Calculated properties

crystal; space group; case; functional; remark; result
CHCHC(CHC)CHCH adsorbed on Co(0001); -; -; r2SCAN+rVV10//rev-vdW-DF2; "the same calculation in rev-vdW-DF2 missed its lab check; its magnetic state may differ from rev-vdW-DF2's"; formation energy (against CH4(g) and H2(g)) 8.53 eV
beta-Si3N4; -; B_Si defect, charge -1, no free-carrier scattering, 1e20 defects/cm³; HSE06 (partly with r2SCAN force constants) + T-matrix and Boltzmann transport; "the same calculation in r2SCAN missed its lab check on dopants that give free carriers; this method makes the pure crystal's conductivity far too high"; "mean phonon-defect scattering rate from the mass change alone (2 THz) 0.046 ns⁻¹; mean phonon-defect scattering rate from the mass change alone (3 THz) 0.30 ns⁻¹; mean phonon-defect scattering rate from the mass change alone (4 THz) 0.72 ns⁻¹; mean phonon-defect scattering rate from the mass change alone (6 THz) 3.9 ns⁻¹; mean phonon-defect scattering rate from the mass change alone (8 THz) 13 ns⁻¹; mean phonon-defect scattering rate from the mass change alone (12 THz) 22 ns⁻¹"
wurtzite BeO; -; Zn_i defect; r2SCAN with HSE06 band edges; "a lower state may be missing; the host's gap may be too narrow"; "transition level above valence band (0/-2) 8.40 eV; transition level below conduction band (0/-2) 1.17 eV"
diamond cubic Si; Fd-3m; Sb on Si's site, in its lowest form at each charge; DD-r2SCAN; -; isotropic principal value of the elastic dipole (positive if it expands the crystal) (charge +1, Fermi level at the valence band top) 7.3 eV
amorphous Si2N2O with 1.7 NH2, 3.4 OH and 3.4 NH per nm²; -; reaction O-H* + SiH4 → O-SiH3* + H2, 1.18 nm² cell, gas at 10 Pa; transition-state theory on rev-vdW-DF2//r2SCAN+rVV10; "this method missed its lab check on sticking probabilities; its edge-sharing tetrahedra may be unusually reactive; one patch of a glass that a learned potential made; the slab has a lower form"; "Arrhenius activation energy of the reaction from the adsorbed state (250 °C) 1.23 eV; log10 of the rate constant of the reaction from the adsorbed state in s⁻¹ (250 °C) -0.3; log10 of the reverse rate constant in s⁻¹ (250 °C) -6.8; log10 of the reaction probability per collision (250 °C) -13.3"
gas-phase reaction AlBr3 + H2S → AlBr2(SH) + HBr; -; -; transition-state theory on r2SCAN-D4//ωB97M-V; "not checked against measurements; the saddle lies below the separated products; the barrier from the reactants' complex may be much higher"; "log10 of the rate per molecule in s⁻¹ under 100 Pa of the co-reactant (200 °C) 2.6; log10 of the rate per molecule in s⁻¹ under 100 Pa of the co-reactant (300 °C) 2.6; log10 of the rate per molecule in s⁻¹ under 100 Pa of the co-reactant (400 °C) 2.7"
gas-phase ion-pair formation e⁻ + Nb(NMe2)5 → Nb(NMe2)4⁺ + NMe2⁻ + e⁻; -; -; ωB97M-V//ωB97X-D3(BJ); not checked against measurements; thermochemical threshold energy at 0 K 6.59 eV
non-crystalline In–Ga–Zn oxide with [In]:[Ga]:[Zn] = 1:3:2; -; "11 non-hydroxyl O atoms (those within 4 Å of the defect) at interstitial H (charge +1; as a hydroxyl; nearest metals Ga at 2.3 Å, Zn at 2.7 Å, In at 2.7 Å, Ga at 2.9 Å and In at 2.9 Å)"; r²SCAN; "not checked against measurements; a learned potential made the glass; without the cell's charged background, about 0.2 eV higher per unit of positive charge"; mean initial-state O 1s binding-energy shift (relative to the same atoms without the defect) 0.13 eV
non-crystalline In–Ga–Zn oxide with [In]:[Ga]:[Zn] = 1:2:1; -; O atom (neighbours Ga at 1.84 Å (which has 5 O), Ga at 1.87 Å (5 O), In at 2.08 Å (5 O)), defect-free, quenched sample 3, 1 eV broadening, energy scale calibrated to ZnO's measured peak; LAK with a full core hole on r2SCAN geometries; "not checked against measurements; a learned potential made the glass"; "peak cross-section of the O K-edge absorption (1st of 3 peaks) 1.04 Mb; peak cross-section of the O K-edge absorption (2nd of 3 peaks) 0.73 Mb; peak cross-section of the O K-edge absorption (3rd of 3 peaks) 0.82 Mb"
[MoF4(OH)(H2O)]− in water; -; octahedral, triplet; B3LYP-D4/C-PCM with no outer waters; -; "shortest bond length from Mo to F 1.957 Å; longest bond length from Mo to F 1.988 Å; bond length from Mo to hydroxide 1.933 Å; bond length from Mo to water 2.199 Å"
regular As-As bond with added H near the interface of Al2O3 on As-terminated In0.5Ga0.5As(001); -; 1.2 Å into the In0.5Ga0.5As from interface 1, the upper As-terminated (001) face of In0.5Ga0.5As against Al2O3; HSE; "one site in one model; includes a wider rearrangement of the stack; not checked against measurements"; passivation reaction energy (negative if exothermic) exchanging atoms with H2 molecules (Fermi level at mid-gap of In0.5Ga0.5As) -0.36 eV
SiCl(CH3)2* → Si(CH3)2* + Cl* on Ni(111); -; -; optB88-vdW//rev-vdW-DF2; not checked against measurements; reaction energy (each species adsorbed separately) -0.35 eV